Computed values

* triclinic NbS₃, Cr at the Nb position (site 1 of 2), 1 in 8: hybrid DFT (HSE06) (remark: doubtful: it includes the strain energy of another functional's geometry) substitutional energy 1.73 eV